Computed values

Q: What does r²SCAN give for C replacing Si at the Σ5 (210) symmetric tilt boundary about [001] in fluorite-structured NiSi₂ (Si substitutional site, 1.1 Å off the boundary plane, 1 solute/1.30 nm²) (remark: not checked against measurements; the solute relaxes over 1 Å off that site)?
A: The segregation energy from its most stable form, off the lattice sites beside an empty Si site, in bulk NiSi2 (negative if bound) is -1.42 eV.

Task: estimate the r²SCAN result for C substituting for Si at the metastable form of the coincidence interface of Si-terminated NiSi2(111) with O-terminated α-quartz SiO2(0001) (Si replaced by a solute atom 2.0 Å from the interface, coverage one solute per 0.88 nm², 7 and 4 surface cells matched, relative rotation 19.1°, SiO₂ strained 2.4% and 2.4%) (remark: not checked against measurements; an idealized interface, with no sites tried inside the SiO2; the partner has distorted; the clean interface may be only metastable).
Answer: segregation energy from its most stable form, off the lattice sites beside an empty Si site, in bulk NiSi2 (negative if bound) -0.70 eV